DFT results

| Formula | System | Method | Remark | Result |
|---|---|---|---|---|
| Cu(100) (clean surface) | ordered monolayer of the phosphonic acid C4H11O3P (R-PO(OH)2 → RPO3H* + ½ H2, R = butyl) | BEEF-vdW on rev-vdW-DF2 geometries | not checked against measurements; a small difference, which magnifies errors | energy change per molecule added on taking the packing density from 3.94 to 4.51 per nm² (negative if energy is released) -1.6 eV |
| amorphous Al2O3 with 7.2 F per nm² | inhibitor layer of aniline (bound by aniline → aniline*), 1.11 nm² cell | rev-vdW-DF2//r2SCAN+rVV10 | r2SCAN+rVV10 missed its lab check on layers' densities and losses; one more molecule would fit; one patch of a glass that a learned potential made; the slab has a lower form | coverage-dependent reaction energy per added molecule (0 to 0.9 molecules per nm²) -1.87 eV; coverage-dependent reaction energy per added molecule (0.9 to 1.8 molecules per nm²) -1.03 eV |
| clean monoclinic HfO<sub>2</sub>(001) | ordered monolayer of the amine C8H19N (R-NH2 → RNH2*, R = octyl) | r2SCAN+rVV10 on rev-vdW-DF2 geometries | not checked against measurements; a small difference, which magnifies errors; at one density or more, includes a rearrangement of the surface | energy change per molecule added on taking the packing density from 2.53 to 3.79 per nm² (negative if energy is released) -1.9 eV |